First-principles data

cubic ruthenium monoaluminide [Pm-3m, No. 221], random distribution of F on the Ru sublattice, c = 11.8/100 per lattice site, or 24% relative to Ru sites only; LDA on PBEsol geometries (remark: the lattice partly rebuilt itself on relaxing); density of states at the Fermi level 0.63 states/(eV atom)